Computed values

Calculations on antiperovskite SnSc3C with r2SCAN+rVV10 yield an average volume per atom of 18.4 Å³/atom.
Calculations on monoclinic Yb2LiCl5 (11-1) (space group C2/c) with r2SCAN+rVV10 yield a surface formation energy of 0.51 J/m2.
With r2SCAN meta-GGA, we obtain for monoclinic Hf6C5H (space group C2/m) (without spin polarization) a heat of formation of -1.01 eV atom⁻¹.
Calculations on substitutional Sc on the Zr site (Sc(Zr)) in orthorhombic SnZrO4 (space group Cmmm) with derived from HSE06, and from the study of a defect (r2SCAN, against HSE06's band edges, with one trapped carrier's self-interaction removed) yield an energy separation between the dopant's acceptor level and the closer band edge of 0.64 eV.